Calculated properties

We ran DFT (PBE) on SnSrHfTiO6 (F-43m) and found that its lowest optical phonon at the zone centre (negative if imaginary) is -143.0 cm⁻¹ and its mean electronic relative permittivity is 6.678. When FePdB2 (I-4m2) is calculated with DFT (r2SCAN) (remark: doubtful: it includes the strain energy of another functional's geometry), the formation energy is -0.06 eV/atom. We ran DFT (PBEsol) on InAlNSb (Pmm2) (in the unit cell of GaAlNSb) and found that its mean distance to the nearest neighbour is 2.111 Å and its mean distance from the In site to its 2 nearest neighbours is 2.178 Å. We ran DFT (r2SCAN) on manganese metagermanate (MnGeO3) (R3c) (pressure: 5 GPa) (remark: not the ground state) and found that its calculated band gap is 1.02 eV.